Simulation summary

interstitial H in amorphous In-Si oxide (In:Si = 5:1), mean over samples, Fermi level at the conduction band minimum, against ½H2 by HSE06 (relaxed in HSE06) (remark: a learned potential made the glass; not checked against measurements) => formation energy at the most stable site (charge +1) -1.30 eV, formation energy at the most stable site (charge -1, counting only the hydride at -1) 0.64 eV